Simulation summary

When P on C's site next to Ti on Si's site in 4H-SiC in P63mc (4H polytype, charge 0, spin 1/2, on the quasi-cubic site of C and the quasi-cubic site of Si, about Cs symmetry, nucleus: Ti with 4 C at 1.97 to 2.40 Å, 1 P at 2.36 Å and 1 Si at 2.63 Å, part of the defect and with the most spin) is calculated with HSE (remark: transition-metal guests' couplings missed their lab check; not fully relaxed; the orbital term is left out, and may be large), the A<sub>dip</sub>(⁴⁷Ti) (A∥ = A<sub>iso</sub> + 2A_dip) is 11.4 MHz.

We ran DD-PBE0 on HSE06 geometries on C on O's site next to Ti on Hf's site in HfO2 in Pca21 (charge +1, spin 1/2, on the O site with 3 Hf at a mean 2.10 Å, about C1 symmetry, nucleus: Ti with 6 O at 1.92 to 2.20 Å and 1 C at 1.94 Å, part of the defect, 1.94 Å from the atom with the most spin) (remark: transition-metal guests' couplings missed their lab check; this charge is never the stable one; the electron may be partly the host's own; the orbital term is left out, and may be large) and found that its A<sub>dip</sub>(⁴⁷Ti) (A∥ = A<sub>iso</sub> + 2A_dip) is -3.77 MHz.

We ran r2SCAN on HSE06 geometries on the Ti–Ga complex (Ti<sub>Hf</sub>–Ga<sub>Hf</sub>) in ordered Hf<sub>0.5</sub>Zr<sub>0.5</sub>O<sub>2</sub> in Pc (polar orthorhombic phase, Hf and Zr in alternate (001) planes, charge 0, spin 1/2, about C1 symmetry, nucleus: Ti with 7 O at 1.85 to 2.38 Å, part of the defect, 1.85 Å from the atom with the most spin) (remark: transition-metal guests' couplings missed their lab check; a lower, rearranged state exists; the orbital term is left out, and may be large; in a test radical the isotropic part was over 25% off the all-electron value) and found that its A<sub>dip</sub>(⁴⁷Ti) (A∥ = A<sub>iso</sub> + 2A_dip) is 0.18 MHz.